ScAg2GaS4 (P1); DFT (r2SCAN); formation energy: -0.96 eV per atom
Fe3Al2Si (P-3m1), +2% biaxial strain in the (0001) plane; DFT (LDA); magnetic moment: 0.17 μB per atom